DFT results

Q: What does DFT (PBEsol) give for CoCuAl (space group I4mm) (on the lattice of CoAgAl)?
A: The mean distance to the nearest neighbour is 2.517 Å and the mean distance from the Cu site to its 14 nearest neighbours is 2.791 Å.